{"compound": "thermal ALD of Ir on Ir(111) from Ir(Me-amd)(CO)2, then HCOOH", "system": "doses: 10 Pa for 2 s then 100 Pa for 10 s, with 5 s purges, Me-amd: N,N'-dimethylacetamidinate", "method": "a mean-field microkinetic model on r2SCAN+rVV10//rev-vdW-DF2 (worse than guessing on published processes)", "remark": "this model missed its lab check; the model has no sink for the precursor's carbon, so any that stays limits growth; unlimited, CVD-like growth from an endless supply of gas, with solid C favoured", "net Ir growth per cycle (400 °C) [atoms/nm²]": 34}